{"formula": "B₄AsP₃", "sg": "Cm, monoclinic", "xc": "DFT-PBEsol", "formation enthalpy [eV per atom]": -0.32}